| Crystal | Space group | Theory | Result |
|---|---|---|---|
| C10H8Br4Cu2S8 | P21/c, no. 14 | r2SCAN+rVV10 | DOS at EF 0.19 per eV per atom |
| RbMnAsO | Pmc21, no. 26 | r2SCAN shifted to the HSE06 gap | long-wavelength index of refraction 4.26; high-frequency dielectric constant 18.1; birefringence in the long-wavelength limit 3.087; 589 nm birefringence 0.657; direct optical absorption onset E_onset at 1 μm⁻¹ 0.67 eV; calculated energy difference ΔE (absorption onset minus band gap) 0.03 eV |